Computed values

Crystal & Space group & Case & Method & Remark & Isotropic ²⁵Mg hyperfine coupling a [MHz] & Axial ²⁵Mg hyperfine coupling b (A∥ = a + 2b) [MHz] \\
\hline
MgO & Fm-3m & Pt on Mg's site, charge -1, spin 1/2, about D4h symmetry, nucleus: Mg with 6 O at 1.89 to 2.14 Å, 4.34 Å from the atom with the most spin, mean of 2 alike & DD-PBE0 on HSE06 geometries & the isotropic part lacks core polarization & 0.98 & 0.01 \\